Calculated properties

1. amorphous ternary oxide containing indium and zinc in a mole ratio of 1 to 3, Zn atom (bonded to 4 O; to 5 O without the defect; 2.28 Å from the defect) at an O vacancy (charge +2; the missing O was bonded to 1 In and 3 Zn; nearest metals Zn at 2.3 Å, In at 2.3 Å, Zn at 2.6 Å, Zn at 2.7 Å and Zn at 2.7 Å): r2SCAN meta-GGA (remark: not checked against measurements; a learned potential made the glass; without the cell's charged background, about 0.2 eV higher per unit of positive charge; with the core hole its sign may differ) initial-state contribution to the Zn 1s binding energy shift from the average over Zn atoms in the defect-free film -0.07 eV, Zn 1s binding energy shift in the initial-state approximation, relative to the same atom without the defect 0.41 eV